- BaPdAl2 (Cmcm): DFT-r2SCAN G 28.7 GPa, tensile modulus 73.4 GPa, Poisson coefficient 0.28, D_calc 5.01 g cm⁻³, modulus of hydrostatic compression 53.1 GPa, universal anisotropy index A^U 0.90
- spinel MnRh2O4: r2SCAN+U G 50.6 GPa, tensile modulus 139 GPa, Poisson coefficient 0.38, D_calc 6.70 g cm⁻³, modulus of hydrostatic compression 189 GPa, universal anisotropy index A^U 0.21
- Ag1 Mo6 Se6 (#12): r2SCAN+rVV10 volume-normalized absorption cross section of a small nanosphere in water (400–700 nm) 5.9 μm²/μm³, volume-normalized absorption cross section of a small nanosphere in water (700–1350 nm) 1.3 μm²/μm³
- Zr8Pd3In (P4/mmm): DFT-r2SCAN Im ε_inter at ħω = 3 eV 13, Im ε_inter at ħω = 5 eV 9.6